Calculated properties

NiSn2 (Pnma, orthorhombic), (0 1 0)-oriented surface, film thickness 8.0 Å; hybrid DFT (HSE06) (remark: doubtful: it includes the strain energy of another functional's geometry); surface energy per unit area: 0.85 J m⁻²
PdIn4 (P4/nbm, tetragonal), (0 0 1)-oriented surface, film thickness 5.8 Å; DFT (LDA) (remark: doubtful: it includes the strain energy of another functional's geometry); surface energy per unit area: 0.60 J m⁻²